With r²SCAN, we obtain for Ni diffusion in bulk hcp Ru (remark: this method missed its lab check) a migration barrier of the pair of substitutional Ni and a vacancy on Ru sites of 2.08 eV.